Simulation summary

| Crystal | Space group | Case | Method | Remark | Result |
|---|---|---|---|---|---|
| PbZrO3 | Pbam | Sr on Zr's site, with the pure elements as reservoirs | rev-vdW-DF2 with HSE06 band edges | not checked against measurements | formation energy with the Fermi level at midgap 3.66 eV; stable charge state q at midgap EF -2 e |
| chlorinated α-Al2O3(0001) surface with 5.1 nm⁻² terminal Cl and 5.1 nm⁻² bridging OH | - | N atom (in C9H24HfN3; bonded to 2 C and Hf, and to Al of the surface; one of 2 alike) of the adsorbed product of the step O-H* + Hf(NEtMe)4 → O-Hf(NEtMe)3* + HNEtMe, coverage 0.73 per nm² | PBEsol ΔSCF on r2SCAN+rVV10 geometries | not checked against measurements; the product may have lower forms | change in N 1s binding energy from its value for N bonded to 2 C and one Hf in tetrakis(ethylmethylamido)hafnium(IV) vapour 2.37 eV |
| silicon vacancy on the silicon-terminated (112) face of WSi2 (C11b) | - | top atoms shifted to the lowest form found in the cut's own cell | r2SCAN + transition-state theory with r2SCAN vibrations | this method missed its lab check on pure metals' adatoms; may depend on the cell's size; this form of the face wouldn't be stable in equilibrium; may not be converged with the cell's size | common logarithm of the surface mass-transport product δD (cm³/s) for diffusion along [11-1] in stoichiometric material at 100 °C -35.9; common logarithm of the surface mass-transport product δD (cm³/s) for diffusion along [11-1] in stoichiometric material at 300 °C -26.6; common logarithm of the surface mass-transport product δD (cm³/s) for diffusion along [11-1] in stoichiometric material at 400 °C -24.1 |
| a single Sb adatom on Cu(110) | - | - | transition-state theory on r2SCAN+rVV10 | this method missed its lab check on barriers | Γ_hop per path in the second easiest direction at 25 °C 3.2e-14 s⁻¹; Γ_hop per path in the second easiest direction at 100 °C 4.9e-09 s⁻¹; Γ_hop per path in the second easiest direction at 250 °C 0.0041 s⁻¹; Γ_hop per path in the second easiest direction at 400 °C 7.7 s⁻¹ |